{"formula": "w-AlN with 12.5% of the cation sites occupied by Mg and 12.5% by Zr (dopants in every other c-plane only)", "case": "zero stress, Al36Mg6Zr6N48 supercell, homogeneous polarization switching via the layered hexagonal phase", "xc": "HSE06 on r2SCAN+rVV10 geometries", "calculated band gap (at the transition state) [eV]": 2.4}
{"formula": "the reaction Hf(NH2)F3* → Hf(NH)F3* + H* on Hf/N-terminated HfN(100)", "xc": "rev-vdW-DF2", "remark": "this method missed its lab check; the barrier may be too low, as DFT didn't follow the whole path", "activation barrier from the adsorbed reactant [eV]": 1.03}
{"formula": "NiSi(010) (clean surface, Pnma indexing, b = shortest axis)", "case": "N atom (bonded to 2 C and Hf, and to Si of the surface; one of 2 alike) of intact adsorbed Hf(NMe2)4, adsorption density 0.44 nm⁻²", "xc": "r2SCAN ΔSCF on r2SCAN+rVV10 geometries", "remark": "not checked against measurements; the thin slab distorts; the surface is metastable, as it has a lower form; partly dissociated, with a bond stretched by over 18%", "core-level N 1s binding-energy shift (relative to N bonded to 2 C and Hf in gaseous Hf(NMe2)4, after adding the adsorbate-free surface's work function) [eV]": 0.81, "initial-state part of the N 1s shift (relative to N bonded to 2 C and Hf in gaseous Hf(NMe2)4, after adding the adsorbate-free surface's work function) [eV]": 2.86, "final-state (screening) part of the N 1s shift (relative to N bonded to 2 C and Hf in gaseous Hf(NMe2)4, after adding the adsorbate-free surface's work function) [eV]": -2.05}
{"formula": "a 3-atom Pd cluster on bare Ge(100), with buckled dimers (p(2×2))", "case": "lowest form found, including any reaction with the surface", "xc": "r2SCAN+rVV10", "remark": "this method missed its lab check; an atom lies within the surface; the lowest form lies wholly beneath the top layer; it reacts with the surface, and a lower structure may well be missing", "binding energy per atom against isolated adatoms (positive if bound) [eV]": -0.08, "binding energy per atom against free atoms (positive if bound) [eV]": 4.40}
{"formula": "Au(111) + 6.9 F/nm² (adsorbed on the bare surface)", "case": "reaction HF(g) → F(surface) + 1/2 H2(g), in-plane supercell area: 0.87 nm2", "xc": "r2SCAN+rVV10", "remark": "this method missed its lab check; a rebuilt layer, which a real surface needn't reach", "mean reaction energy (from zero up to this coverage) [eV]": 0.95}
{"formula": "indium arsenide InAs", "sg": "No. 216", "case": "cleavage along the (111) plane, cleaved between atomic layers 2.65 Å apart, one surface In-terminated and the other As-terminated", "xc": "r2SCAN", "rigid separation energy (at a rigid opening of 0.15 Å) [J/m²]": 0.058, "rigid separation energy (at a rigid opening of 0.3 Å) [J/m²]": 0.195, "rigid separation energy (at a rigid opening of 0.45 Å) [J/m²]": 0.371, "rigid separation energy (at a rigid opening of 0.6 Å) [J/m²]": 0.564, "rigid separation energy (at a rigid opening of 0.8 Å) [J/m²]": 0.823, "rigid separation energy (at a rigid opening of 1.05 Å) [J/m²]": 1.127}
{"formula": "amorphous In-Ga-Zn oxide (In:Ga:Zn = 1:3:2)", "case": "O atom (bonded to 1 In, 1 Ga and 1 Zn; 2.35 Å from the defect) at interstitial H (charge +1; as a hydroxyl; nearest metals Ga at 2.5 Å, Ga at 2.5 Å, Ga at 3.3 Å, Zn at 3.4 Å and Ga at 3.5 Å)", "xc": "r2SCAN", "remark": "not checked against measurements; a learned potential made the glass; without the cell's charged background, about 0.2 eV higher per unit of positive charge; with the core hole its sign may differ", "initial-state O 1s binding-energy shift (relative to its element's mean in the defect-free film) [eV]": 0.23, "initial-state O 1s binding-energy shift (relative to the same atom without the defect) [eV]": 0.22}
{"formula": "monoclinic (P21/c) Hf0.75Zr0.25O2 with Si on 6.25% of the cation sites", "case": "stress-free, one quasi-random Hf23Zr7Si2O64 cell", "xc": "LDA", "remark": "not checked against measurements", "energy relative to the polar Pca21 phase [meV per formula unit]": -40.8}
{"formula": "the reaction Al(CH3)F2* → AlF2* + CH3* on Pt(111)", "xc": "harmonic transition-state theory on r2SCAN+rVV10//rev-vdW-DF2", "remark": "the same calculation in rev-vdW-DF2 missed its lab check on barriers", "log10 of the backward rate constant in s⁻¹ (300 °C, per site at unit coverages)": 8.3, "log10 of the reaction probability per collision from the gas (300 °C)": 0.0}
{"formula": "amorphous Ga2O3", "case": "O atom (bonded to 3 Ga at 1.86 to 1.97 Å), pristine structure from quench run 7", "xc": "HSE06 on r2SCAN geometries", "remark": "such values missed their lab check; a learned potential made the glass", "quadrupole coupling C_Q of ¹⁷O [MHz]": 6.56}
{"formula": "amorphous In-Ga-Zn oxide (In:Ga:Zn = 1:1:4)", "case": "O atom (bonded to 4 Zn; 3.11 Å from the defect) at interstitial H (charge -1; as H on metal; nearest metals Zn at 1.6 Å, Zn at 1.8 Å, Zn at 2.7 Å, Zn at 3.0 Å and Ga at 3.1 Å)", "xc": "LAK on r2SCAN geometries", "remark": "such values missed their lab check; a learned potential made the glass; usually not the lowest form at this charge", "quadrupole coupling C_Q of ¹⁷O [MHz]": -2.61}
{"formula": "all-amorphous SiO2-on-InGaZnO4 stack", "case": "O atom (bonded to 1 Si at 1.68 Å and 2 In at 2.11 to 2.29 Å; 2.8 Å from the defect's centre; 0.3 Å into the amorphous SiO2 from the interface) at an O vacancy with added Cl (charge +1; 1.5 Å into the amorphous InGaZnO4 from the interface) in a stack", "xc": "HSE06", "remark": "one small model of the interface", "intrinsic-atomic-orbital (IAO) charge of O (ground state) [e]": -0.87}
{"formula": "gas-phase dissociative ionization e⁻ + YH(NEtMe)2 → Y(NEtMe)2⁺ (rearranged) + H + 2 e⁻", "xc": "B2GP-PLYP-D3(BJ)//ωB97X-D3(BJ)", "remark": "not checked against measurements", "thermochemical threshold energy at 0 K [eV]": 7.77}
{"formula": "HCO on Ru(0001) with 1.3 dmpd nm⁻² preadsorbed", "case": "1.59 nm² cell, dmpd: 2,4-dimethylpentadienyl", "xc": "r2SCAN+rVV10//rev-vdW-DF2", "remark": "the same calculation in rev-vdW-DF2 missed its lab check on clean surfaces; an adsorbed state may be short-lived", "formation energy (against CH4(g), H2O(g) and H2(g)) [eV]": 1.22}
{"formula": "SiO2 on the polar faces of GaN", "case": "N atom (bonded to 1 Si at 1.76 Å and 3 Ga at 1.98 to 2.04 Å; bonded to the added Si; 1.4 Å into the GaN from the interface at the Ga face (0001) of GaN) at a Ga dangling bond (backed by three N) with Si in place of the Ga (charge +1; spin moment 1 μB; 0.9 Å into the GaN from the interface at the Ga face (0001) of GaN) in a stack", "xc": "PBEsol ΔSCF on HSE06 geometries", "remark": "atoms' shifts narrowly missed their lab check; one small model of the interface; the mean of any spin-split line", "core-level N 1s binding-energy shift (relative to the same atom without the defect) [eV]": 0.95}
{"formula": "AbA-BcB-AbA-BcB-CaC-AbA-stacked 6L MoS2", "case": "stacking sequence read from the bottom up, capital letters denote anions", "xc": "LDA", "remark": "not checked against measurements; the LDA lacks long-range dispersion", "interlayer binding energy (per interface) [meV/Å²]": 12.56}